compound; case; functional; remark; result
the 180° domain wall on (11-20) in wurtzite Zn0.833Mg0.167O; the armchair inversion boundary, one random arrangement of 240 sites; LDA on r²SCAN+rVV10 geometries; not checked against measurements; "domain wall energy 211 mJ/m²; mean barrier for sideways motion of the flat domain wall by one step 137 mJ/m²"
H* transfer to an acac ligand of Ni(acac)2* giving Ni(acac)* + Hacac* on Ni(111); Hacac: acetylacetone (enol), acac: acetylacetonate; RPBE//rev-vdW-DF2; this method puts whole depositions too far uphill; energy change of the surface reaction, each species adsorbed on its own -0.58 eV